Compound  Space group  Method  Result
δ-Bi2Pt  -  r2SCAN+rVV10  mean Bader basin volume (Pt) 24.3 Å³; mean Bader basin volume (Bi) 27.5 Å³
fluorite-type AuGa2  -  DFT-r2SCAN  colour CIELAB (L*) 82; colour CIELAB (a*) 0.00; colour CIELAB (b*) -11; colour CIELAB (C*) 11
InLa2Pt4Sn  P-3m1  DFT-r2SCAN  width of hyperbolic range 0.00 eV; mean interband ε2 from 800 to 2500 nm 31
CuGa2Ni2  P4/mbm  DFT-r2SCAN  shear modulus 48.1 GPa; Young's modulus 131 GPa; Poisson ratio 0.36; density 8.58 g/cm³; hydrostatic bulk modulus 159 GPa; universal anisotropy index 1.4
U2Ni3CuSi4  P-4m2  DFT-r2SCAN  field gradient Vzz (Cu) -1.18 ×10²¹ V/m²; field gradient's asymmetry (Cu) 0.23; quadrupole coupling size (Cu) 6.30 MHz; highest NQR line (Cu) 3.18 MHz
AgAl2BaMg  Imm2  DFT-r2SCAN  field gradient Vzz (Ba) 4.59 ×10²¹ V/m²; field gradient's asymmetry (Ba) 0.85; quadrupole coupling size (Ba) 26.2 MHz; highest NQR line (Ba) 14.6 MHz; field gradient Vzz (Mg) -0.54 ×10²¹ V/m²; field gradient's asymmetry (Mg) 0.14
As2BaCd2O8  R-3  DFT-r2SCAN  mean Bader charge (Ba) 1.69 e; mean Bader charge (Cd) 1.38 e; mean Bader charge (As) 2.77 e; mean Bader charge (O) -1.25 e
AgIr2Sc3  P4/mmm  DFT-r2SCAN  absorption of a small sphere in water (400 to 700 nm) 22 μm²/μm³; absorption of a small sphere in water (700 to 1350 nm) 5.0 μm²/μm³